Simulation summary

Within r2SCAN with HSE06 band edges, CuNb₁₃O₃₃ in No. 12 (remark: By its imaginary polar vibration the perfect crystal would distort at 0 K, and these numbers are for the undistorted form) is found to have a p type limit above valence band of 1.21 eV.
Within r2SCAN+rVV10 with HSE06 band edges, CsTmS₂ in No. 166 is found to have a p type limit above valence band of -0.30 eV and a n type limit below conduction band of -0.85 eV.
CuGePS in No. 160 was studied in r2SCAN with HSE06 band edges, where its p type limit above valence band equals -0.67 eV and its n type limit below conduction band equals -0.28 eV.
PrOBr in P4/nmm was studied in r2SCAN+rVV10 with HSE06 band edges, where its p type limit above valence band equals 0.45 eV and its n type limit below conduction band equals -0.31 eV.
Within r2SCAN with HSE06 band edges, InGaN₂ in No. 122 is found to have a p type limit above valence band of 0.12 eV and a n type limit below conduction band of -2.12 eV.
Within r2SCAN+rVV10 with HSE06 band edges, Cd₃ZnSe₄ in No. 215 is found to have a p type limit above valence band of -0.20 eV and a n type limit below conduction band of -0.72 eV.
Within r2SCAN with HSE06 band edges, Sr2ZnN2 in I4/mmm is found to have a p type limit above valence band of 0.71 eV and a n type limit below conduction band of -0.97 eV.
Within r2SCAN+rVV10 with HSE06 band edges, Rb3Tl2I5 in C2/m (remark: only lower bounds) is found to have a p type limit above valence band of 0.20 eV and a n type limit below conduction band of 1.07 eV.
Within r2SCAN+rVV10 with HSE06 band edges, HgGa₄Sb₄Te in No. 160 is found to have a p type limit above valence band of 0.22 eV and a n type limit below conduction band of -0.01 eV.
tetragonal copper cadmium germanium selenide was studied in r2SCAN with HSE06 band edges, where its p type limit above valence band equals 0.11 eV and its n type limit below conduction band equals 0.15 eV.
Within r2SCAN with HSE06 band edges, BaSi2-type barium digermanide is found to have a p type limit above valence band of -0.36 eV and a n type limit below conduction band of -0.56 eV.
Hf₂ZrPt₄Sb₄ in No. 121 was studied in r2SCAN with HSE06 band edges, where its p type limit above valence band equals 0.28 eV and its n type limit below conduction band equals -0.04 eV.